At the EAM (force field) level, tetragonal FeCu(110) surface in P4/mmm, No. 123 (3.5 Å thick film) shows a surface energy γ of 1.5 J m-2. At the PBEsol level, the (010) surface of Fe3CoPdNi in Amm2 (7.3 Å film) shows a magnetization M of 1.8 μB/atom. At the PBEsol+SOC level, rock-salt aluminum arsenide(001) surface (10.5 Å thick film) shows an E_vac − E_F of 4.9 eV. According to r2SCAN, a sheet of ordered GeTe₀.₇₅S₀.₂₅Se has a computed band gap E_g of 0.0 eV. At the PBEsol level, rhombohedral ordered Cd₀.₆Zn₀.₄S₀.₆Se₀.₄(112̄0) surface in R3m, No. 160 (6.1 Å thick film) shows a surface energy γ of 0.4 J m-2. According to LDA, a (11-20) film of tungsten mononitride (≈7-Å-thick layer) has an electronic density of states near the Fermi level (within about 0.2 eV) of 0.652 states/eV per atom. At the r2SCAN level, monoclinic Ta₃Zr₂NbN₃ in Cm, No. 8 shows an electronic density of states near the Fermi level (within about 0.4 eV) of 0.329 states/eV per atom and an E_mix (ref. TaNbN and TaZrN, both P31m) of -12.01 meV per atom. At the PBE+D3(BJ) level, bismuth incorporated on the silicon sublattice (Bi_Si) in orthorhombic disilicon dinitride oxide in Cmc2₁, No. 36 (1 of 12 replaced) shows a total spin magnetic moment of the cell of 1 μ_B and a max. atomic spin moment m_s of 0.276 μ_B.